Computed values

## berndtite (SnS<sub>2</sub>) (P-3m1)
PBE+D3(BJ) results
formation energy: -0.53 eV/atom
measured: formation enthalpy = -153.6 kJ/mol (298 K)

## AgCuIn<sub>2</sub> (Pmm2)
LDA results
formation energy: 0.10 eV/atom

## LaLuAl<sub>2</sub>O<sub>6</sub> (R32)
SevenNet-0 (machine-learned potential) results
formation energy: -3.32 eV/atom

## SnWTe4 (P-6m2)
PBE results
remark: doubtful: it includes the strain energy of another functional's geometry
formation energy: 0.06 eV/atom

## SnGe<sub>3</sub> (C2/m)
LDA results
formation energy: 0.05 eV/atom

## Al<sub>2</sub>B<sub>4</sub>N<sub>3</sub>P<sub>3</sub> (P3m1)
rev-vdW-DF2 results
formation energy: -0.02 eV/atom

## half-Heusler LiInSn (F-43m)
PBEsol results
formation energy: -0.24 eV/atom

## RuNbO<sub>4</sub> (Cmmm)
MACE-MPA-0 (machine-learned potential) results
formation energy: -1.91 eV/atom

## WHfS<sub>4</sub> (Cmmm)
PET-OMAD-S (machine-learned potential) results
formation energy: -0.91 eV/atom

## NbZr2MoB8 (Pmmm)
PBEsol results
formation energy: -0.82 eV/atom

## La2LuYO6 (Pm)
r2SCAN results
remark: doubtful: it includes the strain energy of another functional's geometry
formation energy: -3.72 eV/atom

## W<sub>7</sub>Co (Cmmm)
PBE results
remark: doubtful: it includes the strain energy of another functional's geometry
formation energy: 0.13 eV/atom

## AuBiAsF (P3m1)
PBE+D3(BJ) results
remark: doubtful: the cell's symmetry or starting geometry may have kept it from a lower structure
formation energy: -0.38 eV/atom

## Cd<sub>2</sub>SSe (R-3m)
LDA results
remark: doubtful: it includes the strain energy of another functional's geometry
formation energy: -0.52 eV/atom

## MgI<sub>2</sub>, ultrathin sheet
PBE+D2 results
remark: doubtful: it includes the strain energy of another functional's geometry
formation energy: -1.30 eV/atom

## Er<sub>3</sub>Fe<sub>13</sub>C<sub>2</sub> (P6/mmm)
PBE results
formation energy: -0.10 eV/atom